r²SCAN predicts that TaGe2 (space group P6222) has an intrinsic resistivity at 300 K of 45.7 μΩ·cm. Measurements on it find a resistivity of 35 μΩ cm (CrSi2 type, 298 K).
r²SCAN gives ScHf3N4 (space group Cmmm) (on the lattice of ScTi3N4) an intrinsic resistivity at 300 K of 8.2 μΩ·cm.
PBEsol predicts that RuRh2Pt (space group P4/mmm) has an intrinsic resistivity at 300 K of 7.5 μΩ·cm.
PBEsol predicts that ZrNiCuSi2 (space group I-4m2) has an intrinsic resistivity at 300 K of 12.0 μΩ·cm.